compound & functional & remark & result \\
\hline
atomic Al adsorbed on Al/Rh-terminated RhAl(110) & rev-vdW-DF2 & - & shortest Al-Rh distance (adsorbate Al, surface Rh) 2.39 Å; shortest Al(adsorbate)–Al(surface) bond length 2.87 Å \\
Al(CH$_3$)$_2$F adsorbed on the Rh(211) surface & rev-vdW-DF2 & some starts fell apart, so it may be short-lived & shortest Al-Rh distance (adsorbate Al, surface Rh) 2.43 Å; shortest C-Rh distance (adsorbate C, surface Rh) 2.14 Å; max. Al-C bond length (adsorbate) 2.38 Å; d(Al–F) in the adsorbate 1.67 Å \\